- Ta3Nb3Pt2 in R32: OFR2 DOS within ~0.4 eV of E<sub>F</sub> 1.019 states/eV per atom